| Compound | Functional | Remark | E_a for hopping along the step foot [eV] | Hopping barrier for interlayer transport down the step, measured from the upper-edge site [eV] | Ehrlich–Schwoebel barrier for hopping (step-descent saddle energy minus terrace saddle energy) [eV] |
|---|---|---|---|---|---|
| individual Pd adatom at the Hf(0001) B-step with triangular microfacets | RPBE | the same calculation in r2SCAN+rVV10 missed its lab check on barriers; the program warned about an electronic state | 0.141 | 1.225 | 0.975 |